First-principles data

With scalar-relativistic CCSD(T), we obtain for the Sc–Bi pair (neutral atoms, isolated) (lowest-lying state found, measured from the free-atom dissociation limit) (remark: not checked against measurements; lacks spin-orbit coupling, which matters here) a two-body interaction energy at 1.1 Å separation of 137.6 eV, a two-body interaction energy at 1.2 Å separation of 94.37 eV, a two-body interaction energy at 1.3 Å separation of 65.06 eV, a two-body interaction energy at 1.4 Å separation of 44.38 eV, a two-body interaction energy at 1.5 Å separation of 30.14 eV and a two-body interaction energy at 1.6 Å separation of 20.84 eV. Calculations on the Fe–Sn pair (neutral atoms, isolated) (lowest-lying state found, measured from the free-atom dissociation limit) with scalar-relativistic r2SCAN (remark: not checked against measurements) yield a two-body interaction energy at 2.2 Å separation of -1.797 eV. Calculations on the Cr–Ir pair (neutral atoms, isolated) (lowest-lying state found, measured from the free-atom dissociation limit) with scalar-relativistic LDA (remark: not checked against measurements; lacks spin-orbit coupling, which matters here) yield a two-body interaction energy at 1 Å separation of 131.8 eV, a two-body interaction energy at 1.1 Å separation of 76.42 eV, a two-body interaction energy at 1.2 Å separation of 42.81 eV, a two-body interaction energy at 1.3 Å separation of 22.41 eV, a two-body interaction energy at 1.4 Å separation of 10.24 eV and a two-body interaction energy at 1.5 Å separation of 3.112 eV. With scalar-relativistic PBE0, we obtain for the Ar–Y pair (neutral atoms, isolated) (lowest-lying state found, measured from the free-atom dissociation limit) (remark: not checked against measurements) a two-body interaction energy at 2 Å separation of 3.745 eV, a two-body interaction energy at 2.2 Å separation of 1.836 eV, a two-body interaction energy at 2.4 Å separation of 0.927 eV, a two-body interaction energy at 2.6 Å separation of 0.506 eV, a two-body interaction energy at 2.8 Å separation of 0.304 eV and a two-body interaction energy at 3 Å separation of 0.194 eV.